DFT results

| crystal | symmetry | case | functional | result | observed |
|---|---|---|---|---|---|
| Li3AgLu4Se8 | P-3m1 | - | HSE | calculated minimum direct band gap 2.034 eV | - |
| triclinic C20H13Br2P | P-1 | - | CAM-B3LYP | calculated minimum direct band gap 6.653 eV | - |
| trigonal CoCdCsH6 | P312 | P = 3 GPa | AM05 | calculated minimum direct band gap 1.827 eV | - |
| cubic CsBr | Pm-3m | lattice parameters set to TlBr values | GW (G0W0@HSE06) | calculated minimum direct band gap 7.200 eV | unstrained CsBr (CsCl type, Pm-3m): band gap = 7.3 eV (mostly low-temperature values) |
| tetragonal BiAg2LaO2Se2 | P4mm | - | HSE | calculated minimum direct band gap 1.300 eV | - |
| BS | P-3m1 | - | revM11 | calculated minimum direct band gap 9.249 eV; 50th-percentile optical transition energy 13.48 eV | - |
| Ag2AsOF5 | Imm2 | +2% biaxial strain in the (001) plane | MS-PBEl | calculated minimum direct band gap 1.621 eV | - |
| C7H8N4Te | P21 | - | HSEsol | calculated minimum direct band gap 2.421 eV | - |
| orthorhombic RhSrBaH5 | Imm2 | +2.4% [100] uniaxial strain | DD-PBE0 | calculated minimum direct band gap 1.168 eV | - |
| orthorhombic Y2MgO4 | Cmce | - | HSEsol | calculated minimum direct band gap 5.618 eV | - |
| rhombohedral AlLiS2 | R-3m | - | PBEsol+U | calculated minimum direct band gap 2.402 eV | - |
| cubic Ba4P2S | Fd-3m | - | HSE | calculated minimum direct band gap 1.804 eV | - |
| orthorhombic SnCdTlKTe4 | I222 | - | sX-LDA | calculated minimum direct band gap 1.538 eV | - |
| rhombohedral Ag3AsS3Te | R3m | - | DFT-LDA | calculated minimum direct band gap 0.256 eV | - |
| trigonal Sn3HfS6Se2 | P3m1 | - | HSE | calculated minimum direct band gap 1.648 eV; 50th-percentile optical transition energy 5.947 eV | - |
| rhombohedral ZnMg4Se5 | R3m | - | mTASK | calculated minimum direct band gap 3.794 eV | - |